DFT results

We ran DFT (r2SCAN) on an O atom (bonded to 1 In, 1 Ga and 1 Zn; to 1 In, 1 Ga and 2 Zn without the defect; 3.19 Å from the defect) at an O vacancy with one H 3.0 Å away (charge -1; as H on metal; the missing O was bonded to 1 In and 2 Zn; the metals nearest to the vacant site are In at 1.5 Å, Zn at 1.7 Å, Zn at 2.6 Å, Ga at 3.1 Å and Zn at 3.1 Å) in amorphous In-Ga-Zn-O (In:Ga:Zn = 1:1:4) (remark: not checked against measurements; a learned potential made the glass; metals trap two of the electrons, and in HSE06 such forms are almost never as stable as charge +1; without the cell's charged background, about 0.2 eV higher per unit of positive charge; with the core hole its sign may differ) and found that its O 1s BE shift (initial state only) vs. mean O BE of the defect-free film is -0.13 eV and its initial-state ΔBE(O 1s) vs. the same atom without the defect is -0.29 eV.
We ran DFT (r2SCAN) on an O atom (bonded to 1 In and 4 Zn; 3.00 Å from the defect) at interstitial H (charge -1; as H on metal; nearest metals Zn at 1.9 Å, In at 1.9 Å, Zn at 1.9 Å, Zn at 3.2 Å and Zn at 3.2 Å) in a-InZnO (In:Zn = 1:2) (remark: not checked against measurements; a learned potential made the glass; usually not the lowest form at this charge; includes a lasting rearrangement of the glass; without the cell's charged background, about 0.2 eV higher per unit of positive charge; with the core hole its sign may differ) and found that its O 1s BE shift (initial state only) vs. mean O BE of the defect-free film is -0.02 eV and its initial-state ΔBE(O 1s) vs. the same atom without the defect is -0.13 eV.
When an O atom (bonded to 3 Ga; 2.67 Å from the defect) at an O vacancy holding one H (charge -1; as H on metal; the missing O was bonded to 3 Ga; nearest metals Ga at 1.4 Å, Ga at 1.5 Å, Ga at 2.6 Å, Ga at 2.8 Å and Ga at 3.4 Å) in amorphous Ga2O3 is calculated with DFT (r2SCAN) (remark: not checked against measurements; a learned potential made the glass; the structure isn't a minimum in HSE06; metals trap two of the electrons; without the cell's charged background, about 0.2 eV higher per unit of positive charge; with the core hole its sign may differ), the O 1s BE shift (initial state only) vs. mean O BE of the defect-free film is -0.25 eV and the initial-state ΔBE(O 1s) vs. the same atom without the defect is -0.09 eV.
When an O atom (bonded to 4 In; 3.09 Å from the defect) at an O vacancy (charge 0; the missing O was bonded to 1 In and 2 Zn; nearest metals Zn at 1.6 Å, Zn at 1.6 Å, In at 1.8 Å, In at 3.1 Å and In at 3.6 Å) in a-InZnO (In:Zn = 5:1) is calculated with DFT (r2SCAN) (remark: not checked against measurements; a learned potential made the glass; with the core hole its sign may differ), the O 1s BE shift (initial state only) vs. mean O BE of the defect-free film is -0.13 eV and the initial-state ΔBE(O 1s) vs. the same atom without the defect is 0.01 eV.